Computed values

PBEsol ΔSCF on r2SCAN+rVV10 geometries predicts that a C atom (in C5H14NSi; bonded to 3 H and N) of reacted SiMe3(NMe2) (split into C5H14NSi (on Ti) and H (on Ti)) on adsorbate-free Ti (0001) facet (areal coverage of 0.84 per square nanometer) (remark: not checked against measurements; other products may be lower) has a core-level C 1s binding-energy shift (relative to C bonded to 3 H and N in gaseous SiMe3(NMe2), after adding the adsorbate-free surface's work function) of -0.84 eV. HSE06 ΔSCF on r2SCAN+rVV10 geometries gives a C atom (bonded to 3 H and C; one of 2 alike) of intact adsorbed iPrOH on pristine surface of amorphous InGaZnO4 (areal coverage of 0.86 per square nanometer) (remark: not checked against measurements; one small patch, and a learned potential made the glass) a C 1s core-level shift (CLS) relative to C bonded to 3 H and C in gas-phase iPrOH, averaged over 2 such atoms of 0.04 eV. RPBE ΔSCF on r2SCAN+rVV10 geometries gives a C atom (bonded to H and 2 C; one of 5 alike) of intact adsorbed aniline on Ru(0001) with a quarter monolayer of atomic oxygen adsorbed at hcp hollows in a (2×2) arrangement (areal coverage of 0.99 per square nanometer) (remark: not checked against measurements) a core-level C 1s binding-energy shift (relative to C bonded to H and 2 C in gaseous aniline, a mean over 5 such atoms, after adding the adsorbate-free surface's work function) of -0.48 eV. PBEsol ΔSCF on r2SCAN+rVV10 geometries predicts that a C atom (bonded to H and 2 C; one of 4 alike) of intact adsorbed benzotriazole on amorphous Al2O3 with 7.2 OH groups/nm² (areal coverage of 0.90 per square nanometer) (remark: not checked against measurements; one small patch, and a learned potential made the glass; the surface is metastable, as it has a lower form) has a core-level C 1s binding-energy shift (relative to C bonded to H and 2 C in gaseous benzotriazole, a mean over 4 such atoms) of -0.09 eV. HSE06 ΔSCF on r2SCAN+rVV10 geometries gives a C atom (in C3H8AlO2; bonded to 3 H and C; one of 2 alike) of the adsorbed product of the step O-AlMe(OiPr)* + H2O → O-Al(OH)(OiPr)* + CH4 (earlier: AlMe2(OiPr) monomer binds at O-H and loses Me as CH4) on amorphous Ta2O5 with 4.7 OH per nm² (coverage 0.79 per nm²) (remark: not checked against measurements; one small patch, and a learned potential made the glass; the surface is metastable, as it has a lower form; the product may have lower forms) a chemical shift of the C 1s binding energy against C with 3 H and one C as neighbours in the free AlMe2(OiPr) molecule of -1.10 eV. r2SCAN ΔSCF on HSE06 geometries gives a C atom (bonded to 1 C at 1.47 Å and 3 Si at 1.70 to 1.97 Å; bonded to the added C; 5.5 Å into the 4H-SiC from the interface at the Si face (0001) of 4H-SiC) at interstitial C (charge -2; 6.6 Å into the 4H-SiC from the interface at the Si face (0001) of 4H-SiC) in a stack of SiO2 on the {0001} faces of 4H-SiC (remark: atoms' shifts narrowly missed their lab check; one small model of the interface) a C 1s chemical shift relative to the same atom in the absence of the defect of -2.58 eV. PBEsol ΔSCF on r2SCAN+rVV10 geometries predicts that a C atom (in C8H24N4Ta; bonded to 3 H and N; one of 8 alike) of reacted Ta(NMe2)5 (split into C8H24N4Ta (on O) and C2H6N (on Si)) on amorphous SiO2 after drying, with 1.4 free OH/nm² and exposed, strained Si centers (areal coverage of 0.69 per square nanometer) (remark: not checked against measurements; one small patch, and a learned potential made the glass; the surface is metastable, as it has a lower form; other products may be lower) has a C 1s core-level shift vs. C bonded to 3 H and N in gas-phase Ta(NMe2)5 of 0.17 eV. PBEsol ΔSCF on r2SCAN+rVV10 geometries predicts that a C atom (bonded to H, 2 C and Pt, and to Co of the surface; one of 2 alike) of intact adsorbed Pt(MeCp)Me3 on adsorbate-free Co (0001) facet (areal coverage of 1.19 per square nanometer) (remark: not checked against measurements; at best metastable, as a reacted form is lower) has a core-level C 1s binding-energy shift (relative to C bonded to H, 2 C and Pt in gaseous Pt(MeCp)Me3, a mean over 2 such atoms, after adding the adsorbate-free surface's work function) of -0.55 eV. PBEsol ΔSCF on r2SCAN+rVV10 geometries gives a C atom (in C4H13N2Si; bonded to 3 H and N; one of 4 alike) of the adsorbed product of the step SiH(NMe2)3 → SiH(NMe2)2* + NMe2* on bare wurtzite ZnO(10-10) (coverage 0.75 per nm²) (remark: not checked against measurements; the product may have lower forms) a ΔBE(C 1s) vs. C bonded to 3 H and N in SiH(NMe2)3(g) of 0.58 eV. PBEsol ΔSCF on r2SCAN geometries gives the vacancy–magnesium complex (V(C)–Mg(Si)) in 4H-carborundum (4H polytype, charge 0, on the C site with 4 Si at 1.88 to 1.90 Å and the Si site with 4 C at 1.88 to 1.89 Å, atom: C with 3 Si at 1.81 to 1.83 Å and 1 Mg at 2.08 Å, 2.1 Å from the defect) (remark: such values missed their lab check) a C 1s core-level shift relative to the same site in the perfect crystal of -1.15 eV and a C 1s XPS chemical shift vs. the mean of all carbon sites in the defect-free crystal of -1.17 eV. PBEsol ΔSCF on r2SCAN+rVV10 geometries predicts that a C atom (in C12H30N3Ti; bonded to 2 H, N and C; one of 6 alike) of the adsorbed product of the step O-H* + Ti(NEt2)4 → O-Ti(NEt2)3* + HNEt2 on hydroxylated anatase TiO2 (001) facet with 4.7 singly coordinated OH groups per nm² (areal coverage of 0.78 per square nanometer) (remark: not checked against measurements; the real surface's full reconstruction is left out; the product may have lower forms) has a core-level C 1s binding-energy shift (relative to C bonded to 2 H, N and C in gaseous Ti(NEt2)4) of -0.04 eV. r2SCAN ΔSCF on r2SCAN+rVV10 geometries gives a C atom (in C5H4F3O2, which has no bond to the surface; bonded to 3 F and C) of reacted trifluoroacetylacetone (enol) (split into C5H4F3O2 (with no bond to the surface) and H (on N)) on β-Si3N4(0001) with 6.0 NH2 and 6.0 NH per nm² (coverage 0.67 per nm²) (remark: not checked against measurements; other products may be lower; less sure, as electrons probably drifted into a level that the hole pulls down) a core-level C 1s binding-energy shift (relative to C bonded to 3 F and C in gaseous Htfac) of -2.19 eV and a final-state (screening) part of the C 1s shift (relative to C bonded to 3 F and C in gaseous Htfac) of -0.96 eV.